Simulation summary

Within PET-OMat-S (machine-learned potential), the (11-20) surface of CuInSn (R-3m) (8.9 Å film) is found to have a surface energy σ of 0.51 J m⁻². An atomically thin sheet of ordered W0.5Mo0.5S2 (Cmm2) (3 layers thick) was studied in r2SCAN+D3(BJ), where its valence band maximum below the vacuum level equals 5.49 eV. Within r2SCAN+rVV10, Al5NiCo2 (100) (I4mm) (d_slab = 5.9 Å) is found to have an electronic density of states near the Fermi level (within about 0.2 eV) of 0.550 states/eV per atom. Cadmium at the germanium position in Co7Hf4Ge6 (Im-3m) (Cd doping level: 16.7%) was studied in r2SCAN+SOC, where its electronic density of states near the Fermi level (within about 0.4 eV) equals 0.512 states/eV per atom. ZrIn2Te3 (010) (C2/m) (d_slab = 12.8 Å) was studied in vdW-DF-cx, where its electron affinity χ equals 4.44 eV. ZrNi6Ge6 (P-31m) was studied in BEEF-vdW, where its electronic density of states near the Fermi level (within about 0.4 eV) equals 0.622 states/eV per atom. Within r2SCAN+SOC, a neutral yttrium-site vacancy (6-fold site) in Y8GeAs3Te3 (R-3m) (30 atoms per supercell) is found to have an electronic density of states near the Fermi level (within about 0.4 eV) of 0.355 states/eV per atom. CsO4Br (001) (I4_1/amd) (d_slab = 7.4 Å) was studied in r2SCAN meta-GGA, where its valence band maximum below the vacuum level equals 7.60 eV. Within optPBE-vdW, Br substituting for S in Ni5GeS2 (I4/mmm) (1 in 8) is found to have an electronic density of states near the Fermi level (within about 0.4 eV) of 0.630 states/eV per atom and a maximum spin magnetic moment on a single atom of 0.000 μB. Within HSE06 hybrid DFT, MoWGe2Si2 (110) (P4/mmm) (d_slab = 9.2 Å) is found to have a calculated VBM–CBM gap of 0.00 eV. Within r2SCAN meta-GGA, Cr substituting for Mn in MnFe4 (R-3m) (1 in 7) (remark: doubtful) is found to have a ΔE_sub of -2.41 eV. Pb substituting for In in AgCd2InS4 (I-42m) (1 in 5) was studied in HSE03, where its maximum spin magnetic moment on a single atom equals 0.144 μB.